We ran HSE06 on an O vacancy close to the o-HfO2(100)/a-Al2O3 heterointerface (site 0.1 Å inside orthorhombic HfO2, counted from interface 2, coordinated to 1 Al and 2 Hf) (remark: one site in one model; a metastable level; this method missed its lab check; includes rebonding) and found that its optical (+1 → +2) transition level above the o-HfO2 VBM is 2.61 eV, its reorganization energy in the final charge state, q = +1 → +2 is 2.02 eV and its configuration coordinate displacement ΔQ for the +2/+1 transition is 5.4 amu^½ Å.

When an O vacancy close to the o-HfO2(100)/a-SiO2 heterointerface (1.8 Å inside o-HfO2 from interface #1, site with 3 Hf neighbours) is calculated with HSE06 (remark: one site in one model; a metastable level; this method missed its lab check), the optical (-1 → -2) transition level above the o-HfO2 VBM is 5.71 eV, the reorganization energy in the final charge state, q = -1 → -2 is 0.93 eV, the optical (-2 → -1) transition level above the o-HfO2 VBM is 3.82 eV, the reorganization energy in the final charge state, q = -2 → -1 is 0.95 eV and the configuration coordinate displacement ΔQ for the -1/-2 transition is 3.6 amu^½ Å.